## w-InN, (0001)-plane biaxial strain: +3.6%
PBEsol on HSE06 bands + spin-orbit coupling results
remark: doubtful
mean μ$_{p}$ within the strained plane at T = 300 K: 49.26 cm2/V·s
lab value: unstrained InN (wurtzite, P63mc): hole mobility 30 cm²/(V s) (300 K)